compound  symmetry  case  functional  remark  result
In8Sb7As  R3  -  PBEsol  -  density of states within about 0.4 eV of the Fermi level 0.179 states/eV per atom
Mg10GeBi  C2  +1.6% biaxial strain in the (001) plane  AM05  -  density of states within about 0.4 eV of the Fermi level 0.436 states/eV per atom; mean in-plane stress, positive in tension 0.921 GPa
S4SnTe4W3  P3m1  -  LDA  doubtful  density of states within about 0.4 eV of the Fermi level 0.197 states/eV per atom
Al13CdCo2  Amm2  biaxially strained by +1% in the (001) plane  PBEsol  -  density of states within about 0.4 eV of the Fermi level 0.451 states/eV per atom
B6CoFe2Ni3  Amm2  -  LDA  -  density of states within about 0.4 eV of the Fermi level 0.526 states/eV per atom; spin polarisation near the Fermi level -11.32 %; largest spin moment on one atom 0.749 μB
B3Co4  C2/c  at 7.5 GPa  PBEsol  doubtful: the average over energy may be far from the value at the Fermi level itself, and can even change the other way  density of states within about 0.4 eV of the Fermi level 0.903 states/eV per atom
MnCd3  P4/mmm  -  vdW-DF2  -  density of states within about 0.4 eV of the Fermi level 0.527 states/eV per atom; largest spin moment on one atom 3.859 μB
PbMnCl6  Pmma  on the lattice of PbTiCl6  r2SCAN  doubtful  density of states within about 0.4 eV of the Fermi level 0.564 states/eV per atom; spin polarisation near the Fermi level 53.46 %
La7Ni3  P63mc  -1% biaxial strain in the (10-10) plane  WC  -  density of states within about 0.4 eV of the Fermi level 1.158 states/eV per atom
Co12TaTi3  R-3m  biaxially strained by -1.2% in the (0001) plane  LDA  -  density of states within about 0.4 eV of the Fermi level 1.155 states/eV per atom; energy relative to the unstrained cell 6.722 meV/atom; mean in-plane stress, positive in tension -7.678 GPa
CN5Nb3Ta3  Cm  biaxially strained by +1.6% in the (001) plane  PBE  -  density of states within about 0.4 eV of the Fermi level 0.281 states/eV per atom
CoNi4Si10  R-3m  +1.5% uniaxial strain along [0001], other dimensions held  PBE  -  density of states within about 0.4 eV of the Fermi level 0.247 states/eV per atom; energy relative to the unstrained cell 2.274 meV/atom; uniaxial stress, positive in tension 3.729 GPa
O9SeTe2  P-3m1  -  PBE  doubtful  density of states within about 0.4 eV of the Fermi level 0.371 states/eV per atom
Nb2O8TiV  Cm  -  LDA  -  density of states within about 0.4 eV of the Fermi level 0.441 states/eV per atom; spin polarisation near the Fermi level 45.82 %; largest spin moment on one atom 1.219 μB
Ge2Ni5Ru3Si2  P3m1  -  r2SCAN  -  density of states within about 0.4 eV of the Fermi level 0.604 states/eV per atom
Lu2Pt8GaSb  R3m  -  r2SCAN+rVV10  -  density of states within about 0.4 eV of the Fermi level 0.395 states/eV per atom